Computed values

When Au substituting for Si at the Σ5 (001) twist grain boundary in diamond-cubic Si (charge 0, one solute atom per 1.48 nm²) is calculated with r2SCAN (remark: not checked against measurements), the segregation energy from a substitutional site in bulk Si (negative if bound) (most stable site) is -0.95 eV.
We ran r2SCAN-D4//ωB97X-D3(BJ) on the gas-phase dissociative ionization e⁻ + AlH2(NEt2) → AlH(NEt2)⁺ + H + 2 e⁻ (remark: not checked against measurements) and found that its thermochemical threshold energy at 0 K is 9.62 eV.
We ran transition-state theory on r2SCAN+rVV10 with PBEsol's prefactor on one Mo adatom on strained Rh(111) (ε_xx = ε_yy = +3%) (remark: not checked against measurements; the slab's magnetism may be an artefact) and found that its rate per path of hopping in the easiest direction (25 °C) is 36000 s⁻¹, its rate per path of hopping in the easiest direction (100 °C) is 1.5e+06 s⁻¹, its rate per path of hopping in the easiest direction (250 °C) is 9.9e+07 s⁻¹ and its rate per path of hopping in the easiest direction (400 °C) is 1e+09 s⁻¹.
When cleavage of nitrogen from surface-bound (CH3)3CN, with CH3C(CH3)CH3 and N both staying adsorbed, on tetragonal WSi2(112) terminated by silicon is calculated with rev-vdW-DF2 (remark: this method missed its lab check; the saddle is mainly another motion than the bond's breaking), the activation barrier from the adsorbed reactant is 1.47 eV.
When Ga and Gd co-doped wurtzite AlN (12.5% and 12.5% of cation sites, respectively) (stress-free, one quasi-random Al36Ga6Gd6N48 cell) is calculated with HSE06 (remark: the same calculation in r2SCAN+rVV10 missed its lab check), the electromechanical coupling kt² is 7.3 %.
When the isolated neutral B–Ta diatomic system (lowest electronic state found, head-on collision, by centre-of-mass energy) is calculated with scalar-relativistic MP2 (remark: not checked against measurements; lacks spin-orbit coupling, which matters here), the distance of closest approach (at 30 eV) is 1.049 Å, the distance of closest approach (at 100 eV) is 0.816 Å and the distance of closest approach (at 300 eV) is 0.610 Å.
When Fe on the Zn site in wurtzite ZnO (charge +1, spin 5/2, about C3v symmetry, nucleus: Fe with 4 O at 1.89 to 1.90 Å, part of the defect and with the most spin) is calculated with PBEsol on HSE06 geometries, the net spin on the atom (in its Voronoi cell) is 3.935 electrons.
We ran HISS on Se on the O site in alpha-quartz SiO2 (net spin 1 μB at charge -1 and 0 μB at charge -2, in a metastable form at charge -2) (remark: one charge is never the lowest (negative U); it has rearranged away from the named sites; such values missed their lab check) and found that its vertical photoionization energy (electron release from charge -2) is 3.86 eV and its vertical emission energy if radiative (hole capture at charge -2) is 5.11 eV.
When Zr on Si's site in beta-Si3N4 (P63/m) (net spin 1 μB at charge -1 and 0 μB at charge -2) is calculated with HISS (remark: such barriers missed their lab check, and real ones can be far lower), the classical capture barrier from the configuration-coordinate curves (electron capture at charge -1) is 0.05 eV and the Marcus capture barrier (electron capture at charge -1) is 0.07 eV.
When aqueous complex formation ([Sr(H2O)9]^2+ + C3H2O4^2- = [Sr(C3H2O4)(H2O)6] + 3 H2O) (ligand, in any protonation state: malonate) is calculated with ωB97M-V/SMD//B3LYP-D4 with 12 explicit outer waters (remark: this method missed its lab check; the method's mean absolute error on like measurements is 1.8 log units), the log10 of the binding constant at 25 °C is 0.4 and the standard Gibbs energy of reaction at 25 °C is -2.2 kJ/mol.
When F on O's site in amorphous In-Ga-Zn oxide (In:Ga:Zn = 1:3:6) (charge +1, as a fluoride ion, with F bonded to Ga at 1.86 Å, Ga at 2.26 Å, Zn at 2.35 Å) is calculated with r2SCAN (remark: a learned potential made the glass), the highest harmonic wavenumber of the defect's atoms, with the host held is 475 cm-1 and the Bader charge of that F is -0.80 e.
We ran ωB97M-V//ωB97X-D3(BJ) on gaseous PHBr (name: bromohydridophosphorus) and found that its P 3p share of the orbital emptied by vertical ionization is 78 %, its Br 4p share of the orbital emptied by vertical ionization is 20 % and its root-mean-square radius of the orbital emptied by vertical ionization is 1.6 Å.